Calculated properties

* AlN, N vacancy defect paired with an interstitial H atom, charge +1, spin 1/2, about C1 symmetry, nucleus: Al with 4 N at 1.88 to 1.90 Å, 3.02 Å from the atom with the most spin: r2SCAN on HSE06 geometries (remark: this charge is never the stable one) ²⁷Al CQ -1.93 MHz, integrated spin magnetization in the atom's Voronoi volume 0.006 electrons
* α-Al2O3 [No. 167], Ga incorporated on the Al sublattice, charge +1, spin 1/2, about C1 symmetry, nucleus: Al with 6 O at 1.82 to 2.00 Å, 1.85 Å from the atom with the most spin: DD-PBE0 on HSE06 geometries ²⁷Al CQ -2.87 MHz, integrated spin magnetization in the atom's Voronoi volume -0.010 electrons